Computed values

Within r²SCAN+rVV10, Ta2MoS4Se2 (P-6m2) (-3% biaxial strain in the (0001) plane) is found to have an optical reflectivity at a wavelength of 589 nm of 30.81 %, a 589 nm refractive index of 3.428, an extinction coefficient at 589 nm of 0.459, a 193 nm refractive index of 2.259 and an extinction coefficient at 193 nm of 2.069. Within LDA, trigonal Pb2Sn4STe5 (#156) (uniaxially strained by -3% along [11-20]) (remark: doubtful: the gap is so narrow that the bands may be crossed or inverted) is found to have a calculated minimum direct band gap of 0.301 eV. Within r²SCAN, orthorhombic GaAl2InP3Sb (#46) is found to have an electron effective mass of 0.22 mₑ. Within CHGNet 0.3.0 (machine-learned potential), trigonal barium disilicide (#164) (uniaxially strained by -1% along [1-100]) is found to have an E(ε) − E(0) of 0.165 meV atom⁻¹ and an applied uniaxial stress (σ > 0 for tension) of -0.197 GPa.